Simulation summary

crystal  system  method  shortest bond from adsorbate N to surface W [Å]
atomic nitrogen adsorbed on the clean (110) facet of W  at an adsorbate coverage of 0.88 per square nanometre  vdW-DF2  1.98